Simulation summary

Task: estimate the DFT (PBEsol) result for the band of the bend of OH bonded to Hf and three Mg (one mode per cell) at the reacting site after the step O-H* + Hf(NMe2)4 → O-Hf(NMe2)3* + HNMe2 on hydroxyl-terminated MgO(111) (bridging OH, 13.1 nm⁻²) (computational cell 0.9 nm² in area) (remark: not checked against measurements; the product may have lower forms; rough, from few k-points).
Answer: in-plane infrared intensity I_x + I_y per cell 120 km/mol

Q: What does DFT (r2SCAN) give for a Ga dangling bond with two As and one O back-bond near the Al2O3/cation-terminated In0.5Ga0.5As(001) interface (0.5 Å into the In0.5Ga0.5As from interface 1, the upper cation-terminated (001) face of In0.5Ga0.5As against Al2O3, total charge 0, reaction: among the atoms of Ga• + HCl, a step that breaks As-In, In-O, O-Al and Cl-H and forms In-O, In-Cl, Ga-H and Al-O) (remark: one path at one site in one model; an end point may not be fully relaxed; not checked against measurements)?
A: The final-state energy relative to the isolated neutral dangling bond and gas-phase HCl is -0.49 eV.

Q: What does r2SCAN+rVV10 give for (Y, H)-codoped Pbcn Hf0.5Zr0.5O2 with 3.12% of the cations replaced by Y and 1.56% of the anions by H (no applied stress, one SQS realization with cell contents Zr16Hf15YO63H)?
A: The volume per cation site is 36.61 Å³.

Task: estimate the DFT (r2SCAN) result for N substituting for O near the a-Al2O3/a-InGaZnO4 interface (0.6 Å deep in the a-InGaZnO4 layer measured from interface 2, bonded to 1 Al, 1 Ga and 1 In) (remark: one site in one model; one charge is only metastable; the glass itself may hold the carrier; includes a wider rearrangement of the stack; not converged with the cell's size; an unsure charge correction; its depth differs with its charge; the same calculation in HSE06 missed its lab check).
Answer: Fermi level above the amorphous InGaZnO4 VBM at which charge states +4 and +3 have equal formation energy 1.67 eV

Task: estimate the DFT (r2SCAN) result for a defect pair of C incorporated on the O sublattice and Y incorporated on the Hf sublattice in m-HfO2 (charge +2, at a 3-fold site of O, C1 symmetry, atom: the defect's C, with 2 O, 2 Hf and 1 Y as neighbours).
Answer: single-atom spring constant k_max along the stiffest direction with all other atoms clamped 34.3 eV/Å², intermediate principal value of the onsite force-constant tensor Φ_ii (all other atoms clamped) 25.0 eV/Å² and self-force constant along the softest principal axis with the rest of the lattice frozen 9.69 eV/Å²

Task: estimate the hybrid DFT (HSE06) result for a defect pair of Be incorporated on the Ga sublattice and a Li interstitial in β-Ga2O3 (space group C2/m, monoclinic) (charge +1, spin 1/2, on the Ga site with 4 O at a mean 1.84 Å, about Cs symmetry, nucleus: O with 1 Li at 1.97 Å and 2 Ga at 2.07 to 2.08 Å, with the most spin).
Answer: smallest-magnitude principal value of the ¹⁷O hyperfine tensor 79.2 MHz, ¹⁷O A-tensor eigenvalue of intermediate magnitude 80.5 MHz, oxygen-17 hyperfine interaction tensor eigenvalue farthest from zero -300 MHz and core spin-polarisation contribution to A_iso(¹⁷O) 108 MHz

Task: estimate the rev-vdW-DF2 result for BH3 adsorbed on Rh(111) precovered with 1.3 hfac per nm² (1.57 nm² cell, hfac: hexafluoroacetylacetonate) (remark: this method missed its lab check on clean surfaces).
Answer: E_ad (negative = bound) -2.72 eV

Q: What does optB88-vdW//rev-vdW-DF2 give for adsorbed AlCl3 on Al-terminated Al3Ta(110) carrying 15.1 pre-adsorbed F per nm² (slab area 1.4 × 10⁻¹⁴ cm² per cell) (remark: the same calculation in rev-vdW-DF2 missed its lab check on clean surfaces; the surface itself rearranges; the layer rearranges into a lower form than its reference; it may split as it lands; the search may have missed a lower arrangement of the layer; may include a further rebuilding of the surface)?
A: The E_ad (negative = bound) is -1.66 eV.

Q: What does rev-vdW-DF2//r2SCAN+rVV10 give for the ligand transfer F* + SiHCl(CH3)2 → Cl* + SiHF(CH3)2, which hands Cl to a top Al atom (originally bonded to 4 F and 2 O) on a-AlOF (periodic surface cell, 1.39 nm² in area) (remark: r2SCAN+rVV10 missed its lab check on barriers; a more strongly bound state lies off this path; one site of one small amorphous model; the starting site has a lower form)?
A: The overall barrier including desorption (largest rise from any state to a later one) is 1.16 eV.

Task: estimate the RPBE//rev-vdW-DF2 result for the reaction IrCp(CO)2* → Ir(CO)2* + (Cp)* on Ir(100) (remark: this method puts whole depositions too far uphill; an adsorbate's ring lies on the surface, and has nearly left its metal).
Answer: ΔE_r (each adsorbed species calculated separately) -0.87 eV

Q: What does RPBE + harmonic transition-state theory on rescaled rev-vdW-DF2 geometries and vibrations give for diffusion of subsurface F toward the Co/Si-terminated CoSi2(110) surface (from the preferred subsurface site in the top 2.15 Å to the preferred adsorption site, at 1.2 F atoms per nm²) (remark: not checked against measurements)?
A: The decadic logarithm of the 200 °C rate coefficient in s⁻¹ is 10.5, the decadic logarithm of the 300 °C rate coefficient in s⁻¹ is 10.9 and the decadic logarithm of the 400 °C rate coefficient in s⁻¹ is 11.2.

Task: estimate the DFT (PBEsol) result for the band of the antisymmetric deformation of CH3 bonded to Al (2 modes per cell) at the reacting site before the step AlMe2* → AlMe* + Me* (earlier: AlMe3 monomer dissociates at its bond to Me) on bare ruthenium (0001) substrate (computational cell 1.0 nm² in area) (remark: not checked against measurements; one Me had left the Al atom beforehand, which the equation doesn't show; other bonds also changed, which the equation doesn't show).
Answer: IR intensity per cell with the field normal to the surface 0.0 km/mol

Task: estimate the B3LYP-D4/C-PCM result for the fourth intermediate in the aqueous cleavage of the Si-O bond of SiF3-OAl(OH)3⁻ (a cluster model of a silicate of Al) by H3PO4 (3 further explicit waters, etchant at 1 mol/L, associative path; at this point: adduct).
Answer: Si–O distance to the leaving group 1.864 Å

Q: What does HSE06 ΔSCF on r2SCAN+rVV10 geometries give for a C atom (bonded to H, 2 C and Ru; one of 9 alike) of intact adsorbed (benzene)(1,3-cyclohexadiene)ruthenium on dehydrated amorphous SiO2 surface exposing strained silicon atoms and bearing 1.4 free OH groups per square nanometer (adsorbate coverage of 0.69 per nm²) (remark: not checked against measurements; one small patch, and a learned potential made the glass; the surface is metastable, as it has a lower form)?
A: The core-level C 1s binding-energy shift (relative to C bonded to H, 2 C and Ru in gaseous Ru(C6H6)(chd), a mean over 9 such atoms) is 2.23 eV.

Q: What does r2SCAN+rVV10 give for CHF3 on clean Pt(111) (adsorbed without dissociation, 0.94/nm²)?
A: The nearest nonbonded approach of adsorbate H to surface Pt is 2.76 Å, the maximum change in C–H bond length upon adsorption is 0.005 Å and the maximum change in C–F bond length upon adsorption is -0.005 Å.

Q: What does DFT (r2SCAN) give for a defect pair of Ga incorporated on the Hf sublattice and Ga incorporated on the Hf sublattice in ordered Hf0.5Zr0.5O2 (space group Pc, monoclinic) (polar orthorhombic phase, alternating Hf/Zr (001) layers, charge state -2) (remark: such values missed their lab check, which had only other elements)?
A: The initial-state shift in Zr 3d core-electron binding energy (ΔCEBE) from its perfect-crystal value, for a single atom 3.3 Å from the defect center is -0.59 eV, the initial-state shift in Hf 4f core-electron binding energy (ΔCEBE) from its perfect-crystal value, for a single atom 4.3 Å from the defect center is -0.53 eV and the initial-state shift in Zr 3d core-electron binding energy (ΔCEBE) from its perfect-crystal value, for a single atom 5.3 Å from the defect center is -0.49 eV.

Q: What does HSE06 + one-dimensional multiphonon theory give for a substitutional Zr atom in diamond (C) (total magnetization (μB): 1 for q = +1, 0 for q = 0) (remark: from an extrapolated curve; such values missed their lab check badly, and real capture can be far faster)?
A: The direct nonradiative multiphonon hole capture cross section at room temperature, initial charge state 0 is 9.9e-15 cm², the direct nonradiative multiphonon hole capture cross section at T = 150 K, initial charge state 0 is 1e-14 cm², the direct nonradiative multiphonon hole capture cross section at T = 450 K, initial charge state 0 is 1e-14 cm², the direct multiphonon hole capture coefficient at room temperature for the defect in charge state 0 is 1.5e-07 cm³/s and the activation energy of the hole capture cross section near 300 K for charge state 0 is 0.00 eV.

Task: estimate the DFT (r2SCAN) result for Ir incorporated on the Si sublattice in zinc-blende Si0.5Ge0.5 (space group F-43m, cubic) (ordered compound, not a random alloy, M_tot(q = +1) = 0 μB, M_tot(q = 0) = 1 μB) (remark: from an extrapolated curve; such barriers missed their lab check, and real ones can be far lower).
Answer: classical hole-capture energy barrier from the crossing of the configuration-coordinate curves, initial charge 0 0.28 eV

Q: What does RPBE give for Cu at the coincidence interface of Mo(110) with Ti(0001) (one solute atom per 1.05 nm², matched at 15:14 surface cells, rotated by 0.4°, Ti strained by 1.4% and -0.6%) (remark: the same calculation in r2SCAN missed its lab check; an idealized interface, with no sites tried inside the Ti; the partner has distorted; may depend strongly on the coverage; the host has moments that may be an artifact)?
A: The change in ideal work of separation per segregant atom, Rice-Wang thermodynamic model, segregant on the Ti fracture surface (negative if embrittling) is 0.21 eV.

Q: What does RPBE ΔSCF on r2SCAN+rVV10 geometries give for a Cl atom (bonded to Ti, and to 2 Co of the surface; one of 2 alike) of intact adsorbed TiCl4 on bare Co(0001) (coverage 1.19 per nm²) (remark: not checked against measurements)?
A: The Cl 2p3/2 binding energy shift relative to Cl bonded to Ti in gas-phase TiCl4 (work function of the adsorbate-free surface added) is -2.19 eV.

Q: What does RPBE on rescaled r2SCAN geometries give for B trapped at a vacancy of Si in TiSi2 (space group Cmcm, orthorhombic) (energetically preferred site on the Si sublattice) (remark: not checked against measurements)?
A: The log₁₀ c_v for 50% B trapping at 100 °C (c_v in vacancies per host atom) is -34.7, the log₁₀ c_v for 50% B trapping at 400 °C (c_v in vacancies per host atom) is -19.7 and the log₁₀ c_v for 50% B trapping at 800 °C (c_v in vacancies per host atom) is -12.8.

Task: estimate the hybrid DFT (HSE06) result for Os incorporated on the Ga sublattice in zinc-blende GaAs (space group F-43m, cubic) (total magnetization (μB): 1 for q = 0, 2 for q = -1) (remark: the spin is unsure; such barriers missed their lab check, and real ones can be far lower).
Answer: E_b,n (classical, CC diagram, q = 0 before capture) 0.00 eV, electron capture barrier from Marcus theory (initial charge state 0) 0.00 eV and Marcus-theory energy barrier to hole capture, initial charge -1 1.88 eV

Q: What does DFT (r2SCAN) give for P at the Ru(0001)/Ti(0001) coincidence interface (interfacial solute density of one atom per 1.01 nm², 16:13 surface cells in coincidence at 13.9°, titanium layer strained by 2.2% and 2.2%) (remark: not checked against measurements; an idealized interface, with no sites tried inside the Ti; a lower structure may exist)?
A: The solute binding energy at the most stable site relative to a substitutional site in bulk Ru, negative if bound is -1.65 eV.

Task: estimate the HSE06 + a hydrogenic model with r2SCAN's band mass result for a Li interstitial in ordered Ga0.25Al0.75P (space group P-43m, cubic) (chemically ordered alloy) (remark: a lower state may be missing; this method missed its lab check).
Answer: ε(+/0) − E_v 2.16 eV and donor ionization energy (+/0) 0.15 eV